DFT results

When C on B's site in BN [F-43m] (charge 0, spin 1/2, about C3v symmetry, nucleus: B with 4 N at 1.55 to 1.60 Å, 2.56 Å from the atom with the most spin, mean of 6 alike) is calculated with r2SCAN on HSE06 geometries (remark: this charge is never the stable one), the CQ(¹¹B) is 0.48 MHz and the Voronoi spin population of the atom is 0.010 electrons.